Mo4N3 (Cmmm, no. 65); PET-OMAD-S (machine-learned potential); volume 11 Å³/atom
HgGa2PbCl4 (C2/m); HSE06; volume 30 Å³/atom
LaScIn2O6 (R-3, no. 148), -1.6% uniaxial deformation along [11-20]; r2SCAN+rVV10; volume 15 Å³/atom
ordered Cs0.5K0.5Li2As0.5P0.5 (Pmm2, no. 25); LDA; volume 23 Å³/atom
BiSeCl (P63mc); r2SCAN+D3(BJ); volume 30 Å³/atom
NbZnIn2 (P4/mmm); HSE06; volume 19 Å³/atom
PtCu3 (R-3m, no. 166); SOGGA; volume 12 Å³/atom
La3AuIn2 (P4/mmm, no. 123); HSE12; volume 30 Å³/atom